First-principles data

formula	case	method	remark	mean formation energy per adsorbate (8.8 per nm², against Ti(s)) [eV]
atomic Ti adlayer on Si-terminated C49-TiSi$_2$(021) (a < c < b)	slab cell with a surface area of 1.36 nm²	RPBE//rev-vdW-DF2	not checked against measurements; lies above a mixture of thinner and denser layers in rev-vdW-DF2; may include the slab's own magnetism	-0.08